DFT results

r2SCAN meta-GGA run on FeCo8S8 in Fm-3m, neutral Co-on-S antisite (5-fold site), 34-atom cell, from the pure elements (remark: doubtful) finished: formation energy = 4.19 eV
HSE06 hybrid DFT run on SnGe₇ in Pm, neutral Sn-site vacancy (site 1 of 2), supercell of 32 atoms, under germanium-rich conditions (remark: doubtful: it includes the strain energy of another functional's geometry) finished: formation energy = 2.91 eV
DFT (PBEsol) run on TiMn₂Pt in P4/mmm, neutral interstitial H, 32-atom supercell, elemental reference states finished: formation energy = -0.74 eV
PET-OMat-S (machine-learned potential) run on CaMg8Rh4 in C2/m, neutral Rh interstitial, 26-atom cell, from the pure elements finished: formation energy = -0.01 eV
HSE06 hybrid DFT run on InGaAsSb in Cm, neutral In-on-Ga antisite (site 1 of 3), 36-atom cell, from the pure elements finished: formation energy = 0.15 eV
DFT (PBEsol) run on ZrIrPt₂ in P4/mmm, neutral Zr-site vacancy, 32-atom supercell, elemental reference states finished: formation energy = 5.45 eV
DFT (PBEsol) run on SrRh₂SiAs in I4mm, neutral Si-on-Rh antisite defect, 25-atom supercell, elemental reference states finished: formation energy = 2.00 eV
r2SCAN+SOC run on Sr₂Ir₄InSb₃ in P-4m2, neutral Ir-site vacancy (site 3 of 3), 40-atom supercell, elemental reference states (remark: doubtful: it includes the strain energy of another functional's geometry) finished: formation energy = 0.37 eV